Calculated properties

According to HSE06, Se substituting for S (site 2 of 2) in Sc3InS6 (space group R3) (1 in 24) has a cell length a of 6.503 angstrom, a c of 17.59 angstrom, a ⟨d⟩ from the doped site to its 4 NNs of 2.674 angstrom and a volumetric strain based on volume per atom of 0.540 %.
At the HSE06 level, Te substituting for S (Te_S) (site 2 of 3) in wurtzite-stannite Cu2ZnGeS4 (space group Pmn21) (1 in 16) shows a cell length a of 7.510 angstrom, a b lattice parameter of 6.586 angstrom, a c of 6.274 angstrom, a ⟨d⟩ from the doped site to its 4 NNs of 2.540 angstrom and a volumetric strain based on volume per atom of 2.440 %.
According to r2SCAN, intermetallic AgCu3 (space group P4/mmm) has a cell length a of 2.745 angstrom and a c of 13.73 angstrom.
According to HSE06, Cu substituting for Ge (Cu_Ge) in Ge1 Mg2 O4 (space group Fd-3m) (25% Cu) has a cell length a of 8.267 angstrom, a ⟨d⟩ from the doped site to its 4 NNs of 1.835 angstrom and a volumetric strain based on volume per atom of 0.724 %.